First-principles data

the reaction of HfF4 with HI to form HfF3I and HF in the gas phase was studied in ωB97X-D3(BJ), where its Hf-I bond length in the first product (bond formed by the reaction) equals 2.67 Å, its MBO(Hf–I) for the new bond in the first product equals 1.11, its Hirshfeld partial charge on the Hf atom of the first product equals 0.89 e, its new H–F bond length in the second product equals 0.93 Å and its second-product Mayer bond order for the newly created H–F bond equals 0.97.
the gas-phase dissociative ionization e⁻ + Cu(acac)(PH3) → Cu(PH3)⁺ + acac + 2 e⁻ (acac: acetylacetonato) was studied in ωB97M-V//ωB97X-D3(BJ) (remark: not checked against measurements), where its Eth (thermochemical, 0 K) equals 10.02 eV.
Within LAK on r²SCAN geometries, an O atom (bonded to 2 In, 1 Ga and 1 Zn; 3.49 Å from the defect) at interstitial H (charge -1; as H on metal; nearest metals In at 1.9 Å, In at 2.0 Å, Ga at 2.8 Å, Ga at 3.0 Å and In at 3.5 Å) in a-InGaZnO (In:Ga:Zn = 3:2:1) (remark: such values missed their lab check; a learned potential made the glass; the structure isn't a minimum in HSE06; usually not the lowest form at this charge) is found to have an oxygen-17 quadrupolar coupling C_Q of 3.39 MHz.
antipolar orthorhombic (Pbca) Hf0.5Zr0.5O2 doped with 3.12 cat.% Mg, charge-compensated by oxygen vacancies on 1.56% of the O sites (in-plane lattice fixed to the polar phase's (001) plane at -3% biaxial strain, most stable orientation of this phase, one Zr16Hf15MgO63 special quasirandom structure) was studied in PBEsol (remark: not checked against measurements), where its min(apc, bpc, cpc) equals 4.882 Å, its second-longest pseudocubic lattice parameter equals 5.077 Å and its largest pseudocubic lattice parameter equals 5.276 Å.